Calculated properties

DFT-PBE predicts that IrWO5 in Amm2 has an average volume per atom of 13 Å³/atom.

Tersoff (force field) gives Ge₂Si in Pmn2₁ ([001] axis strained uniaxially by -4.5%) an average volume per atom of 21 Å³/atom.